At the HSE06-D3(BJ)//r²SCAN+rVV10 level, the reaction Zr(CH3COO)4* + 4 H* (on O) → Zr vacancy holding 4 H + Zr(CH3COO)4(g) at a top Zr atom (originally bonded to 6 O) on bare m-ZrO2(-111) surface (1.33 nm² surface cell) (remark: not checked against measurements; a state may be metastable) shows an energy change on desorption of the etch product of 5.58 eV.